crystal	symmetry	case	functional	remark	result	observed
AlClO	-	two-dimensional crystal	PBEsol	-	electron affinity 3.85 eV	-
Si7Zr10	P-31m	substitutional tin on the silicon site (6-fold site), 1 out of 21	LDA	-	density of states within about 0.4 eV of the Fermi level 0.629 states/eV per atom	-
Sc5As4Se	Immm	-	PBEsol	-	energy of formation -1.51 eV/atom	-
AlSe	P63mc	sheet, 4 layers	HSE06@PBE	-	theoretical band gap 2.01 eV	-
CaH6MgRu	F-43m	substitutional iron on the ruthenium site, 1 out of 4	B3PW91	-	theoretical widest gap near the Fermi level 4.069 eV; theoretical gap between filled and empty levels 4.069 eV	-
Fe5Pd4Pt	P4/mmm	-	LDA	-	density of states within about 0.4 eV of the Fermi level 0.854 states/eV per atom; spin polarisation near the Fermi level -45.94 %; largest spin moment on one atom 2.790 μB	-
Al3RhS6	R-3	(11-20) slab, 6.0 Å thick	HSE06	-	theoretical smallest direct gap 1.385 eV	-
Hf3CoGe2	Pnma	(100) surface, 5.3 Å film	r2SCAN	-	work function 4.19 eV	-
MoTaW2	Imm2	(010) slab, 9.0 Å thick	PBEsol	-	surface energy 3.26 J/m2	-
BeCdSn2As4	I-4	(100) surface, 11.6 Å film	r2SCAN	-	surface energy 0.78 J/m2	-
Lu4S3Se	Pm-3m	-	SOGGA	-	volume 19.2 Å³/atom	-
InLa2LiMg3Pt	Cm	-	PBEsol	-	energy of formation -0.41 eV/atom	-
HfMgSc2	R-3m	neutral missing magnesium atom, 36-atom simulation cell, with respect to the elemental phases	HSE06	doubtful: it includes the strain energy of another functional's geometry	defect formation energy 1.64 eV	-
B3Ca4LiN6	Im-3m	-	r2SCAN	-	lattice constant a 7.096 Å	a = 7.105 Å (cubic)
HfPtTe8Zr2	P3m1	neutral missing zirconium atom (site 1 of 2), 36-atom simulation cell, with respect to the elemental phases	PET-MAD-S 1.6 (machine-learned potential)	doubtful: it includes the strain energy of another functional's geometry	defect formation energy 4.88 eV	-
CuAl2-type Ta2Ni	I4/mcm	-	PBEsol	-	elastic constant C33 401.2 GPa; elastic constant C44 94.55 GPa; Poisson's ratio (Hill average) 0.328; longitudinal speed of sound in a polycrystal 4.815 km/s; transverse speed of sound in a polycrystal 2.433 km/s; elastic Debye temperature 327.8 K	-